Computed values

Crystal, Space group, System, Method, Remark, Result, experiment
CrPt, P4/mmm, "-3% uniaxial strain along [001], other dimensions held", GGA-PBEsol, -, "density of states within about 0.4 eV of the Fermi level 0.957 states/eV per atom; largest spin moment on one atom 1.703 μB; uniaxial stress, positive in tension -14.16 GPa", "unstrained CrPt (CuAuI type, P4/mmm): ordered moment 2.24 μB (for Cr, 300 K, atomically ordered)"
ordered Si₀.₅Ge₀.₃₇₅Sn₀.₁₂₅, Pmm2, +3% equibiaxial strain in (010), GGA-PBEsol, -, volume 23.8 Å³ per atom, -
ZrSiTe, -, free-standing 2D crystal, GGA-PBEsol, without LO-TO splitting, top optical phonon 338 cm⁻¹, -
Al₂Te₃, I4₁md, -, GGA-PBEsol, -, hole mass (harmonic mean over directions) 0.372 m_e, -
V₅Ru₄Ni, P4/mmm, -, PET-OMat-S (machine-learned potential), without LO-TO splitting, top optical phonon 257 cm⁻¹, -
HfNb3O8, R-3m, -, r²SCAN, -, density of states within about 0.4 eV of the Fermi level 0.802 states/eV per atom, -
Ba₂Pd₄AuBi₃, P4̄m2, -, AM05, -, energy of formation -0.57 eV per atom, -
VMoO₅, P4/n, -, GGA-PBEsol, -, net moment 0.09 μB per atom, -
LiOsSb2O6, R3, -, GGA-PBEsol, -, density 7.306 g/cm³; mean distance to the nearest neighbour 2.033 Å; lattice constant a 5.525 Å; lattice constant c 13.84 Å; mean distance from the Sb site to its 6 nearest neighbours 2.249 Å, -
LiAgNaTaTe₄, P222, -, HSE, -, computed band gap 2.12 eV, -
Ga6AlP6As, R3m, at 2 GPa, HSE, -, computed band gap 1.96 eV, -
Ba₃TiAl₂O₉, P3̄m1, -, GAM, -, computed band gap 0.00 eV, -